Task: estimate the PBEsol result for Al8C2S7O (space group Cm) (-0.75% biaxial strain in the (010) plane).
Answer: CBM effective mass 0.32 m_0